First-principles data

| Compound | Space group | System | Method | K0 [GPa] |
|---|---|---|---|---|
| intermetallic CuCo₂Ni | I-4m2 | - | EAM (force field) | 167 |
| potassium mercury selenide K₂HgSe₂ | C2/m | - | PET-OMat-S (machine-learned potential) | 12 |
| copper thallium sulfide CuTlS₂ | P-4m2 | - | BEEF-vdW | 51 |
| strontium lanthanum silver selenide SrLaAgSe₃ | C2/m | - | PET-OMAD-S (machine-learned potential) | 40 |
| hafnium osmium palladium phosphide Hf₂OsPdP₂ | P-4m2 | - | PET-OMat-S (machine-learned potential) | 158 |
| SrIrRu | Imma | - | SevenNet-0 (machine-learned potential) | 134 |
| intermetallic NiAlPb | F-43m | - | MACE-MPA-0 (machine-learned potential) | 72 |
| NbRb₃Se₃Te | Cc | - | PET-OMAD-S+D3(BJ) (machine-learned potential) | 18 |
| Cs2KHfOF5 | I4mm | - | DFT-HSE06 | 32 |
| BAl₆P₂As₅ | Imm2 | - | PET-OMAD-S (machine-learned potential) | 78 |
| intermetallic Co₂PtCu₈ | C2/m | - | EAM (force field) | 144 |
| Rb2AuCuSe2 | C2/m | - | PET-OMAD-S+D3(BJ) (machine-learned potential) | 21 |
| intermetallic Ta₂Cr | I4/mmm | - | DFT-r2SCAN | 219 |
| intermetallic Fe₆GaIn | P4/mmm | at the lattice parameters of Fe₆GaAl | SevenNet-0 (machine-learned potential) | 183 |
| Ti3NbRu2 | P4/mmm | on the lattice of Ti3NbCo2 | DFT-PBEsol | 249 |
| Au4Al4TeSe7 | Pm | - | SevenNet-l3i5 (machine-learned potential) | 20 |